formula; symmetry; case; functional; remark; result
Cs3K2AgSb2; R-3m, no. 166; -; GGA-PBEsol; -; static dielectric constant ε0 14.1
Nb3Ir; Pm-3n; -; SCAN+rVV10; -; DOS within ~0.4 eV of EF 0.648 states/eV per atom
RbTl2NbSe4; I-42m, no. 121; under an applied pressure of 3 GPa; GGA-PBEsol; without LO-TO splitting; highest-frequency Γ mode without LO–TO splitting 318 cm-1
BaMgAsBr; P4/nmm, no. 129; -; HSE; without LO-TO splitting; highest-frequency Γ mode without LO–TO splitting 270 cm-1
TaVMo2; Cmmm, no. 65; -; PET-OMat-S (machine-learned potential); -; incompressibility 220 GPa
MgS2; Pa-3; -1% biaxial strain in the (001) plane; GW (G0W0 from r2SCAN); -; calculated lowest direct band-gap energy E_dir 4.417 eV
LiAlS2; P-4m2; -; WC; -; average volume per atom 19.4 Å³/atom
Li2Be2PSb; P4mm, no. 99; -; PET-OMAD-S (machine-learned potential); -; enthalpy of formation -0.38 eV per atom
LaBi4AgS8; R3m, no. 160; -; LC-ωPBE; -; average volume per atom 28.5 Å³/atom
SnGe3Si6; I-4m2, no. 119; -; r²SCAN; without LO-TO splitting; highest-frequency Γ mode without LO–TO splitting 471 cm-1
Be2Zn2TeSe3; C2, no. 5; -; PET-MAD-S 1.6 (machine-learned potential); -; enthalpy of formation -0.79 eV per atom
HfTiNbPd; Cmm2, no. 35; -; PBEsol+DMFT; -; "largest long-lived d-shell local moment in the paramagnetic state 0.163 Bohr magnetons; maximum short-time (τ = 0) d-shell moment 1.771 Bohr magnetons; m*/m_band 1.131"